compound, case, functional, remark, result
pristine Cu(111), "reaction BuCHCH2 → C6H11* + H* (by C-H scission; BuCHCH2 = 1-hexene), simulation cell cross-section 0.88 nm²", r2SCAN+rVV10, not checked against measurements, reaction energy to the adsorbed products relative to the separated reactants (annealed surface) -0.73 eV
Ge-Si bond breaking by OH⁻(aq) in SiGe modeled as a Ge(SiH3)2F-SiH3 cluster, "plus 3 explicit H2O, etchant conc. 1 M, proceeding associatively", PBE0-D3(BJ)/SMD//B3LYP-D4, this method missed its lab check; ωB97M-V's barriers for Ge and SiGe are far above those from measured etch rates, "effective activation Gibbs energy at 25 °C (maximum rise above the lowest preceding minimum, reactants included) 117.6 kJ/mol; log10 of the pseudo-first-order Eyring rate constant per bond in s⁻¹ at 25 °C and 1 mol/L etchant -7.8"
near-interface O dangling bond back-bonded to two Hf for amorphous HfO2 on monolayer MoS2, 1.2 Å into the a-HfO2 from interface 1, HSE06+D3(BJ), one site in one model; the glass itself may hold the carrier; this method missed its lab check, "+1/-1 transition energy above the valence-band top of single-layer MoS2 0.29 eV; transition level below conduction band of monolayer MoS2 (+1/-1) 1.83 eV; E(+1/-1) − E_V, with E_V of amorphous HfO2 1.11 eV; trap depth below the conduction band of amorphous HfO2, +1/-1 transition 4.44 eV"
"amorphous multicomponent oxide with In, Ga and Zn cations in a mole ratio of 3:1:1", "In atom (with a share of the trapped electrons; neighbours O at 2.08, 2.14, 2.23 and 2.28 Å; nearest metal In at 2.76 Å; 2.11 Å from the defect) at an O vacancy holding one H (charge -1; as H on metal; the missing O was bonded to 2 In and 1 Zn; nearest metals In at 1.6 Å, In at 2.1 Å, In at 2.2 Å, Zn at 2.6 Å and Zn at 3.1 Å)", r²SCAN, "such values missed their lab check, which had only other elements; a learned potential made the glass; it may ionize in a larger cell; metals trap two of the electrons, and in HSE06 such forms are almost never as stable as charge +1", ¹¹⁵In quadrupolar coupling constant C_Q -241 MHz; η (EFG) 0.07